Formula; System; Theory; Remark; Result
SiOCH, modeled as methylated amorphous SiO₂ with 2.8 Si-CH₃ and 1.4 OH per nm²; "reaction Ru(tmm)(CO)3 → Ru(tmm)(CO)2* + CO (Ru(tmm)(CO)3 = tricarbonyl(trimethylenemethane)ruthenium) at a full inhibitor layer of HCOOH (bound by HCOOH + OH* → CHO2* + H2O; 1.4 per nm²), cell footprint 1.45 nm²"; ωB97M-V//r2SCAN+rVV10; "not checked against measurements; one patch of a glass that a learned potential made; the slab may have a lower form"; "reaction energy before product desorption, relative to the separated reactants 0.59 eV; reaction energy from the separated reactants to the separated products 0.82 eV"
MoOF₄* + SiH₃* → MoOF₃* + SiH₃F* on Mo(110); -; optB88-vdW//rev-vdW-DF2; this method puts whole depositions too far uphill; energy change of the surface reaction, each species adsorbed on its own -0.73 eV